Calculated properties

zinc blende GaN with Li on 8.33% of the cation sites and Si on 16.7% of the cation sites (stress-free, one quasi-random Ga36Si8Li4N48 cell) was studied in r2SCAN+rVV10, where its effective coordination of Ga atoms equals 3.9, its mean bond length around Ga equals 1.935 angstrom, its effective coordination of Li atoms equals 3.8, its mean bond length around Li equals 1.993 angstrom, its effective coordination of Si atoms equals 3.9 and its mean bond length around Si equals 1.765 angstrom.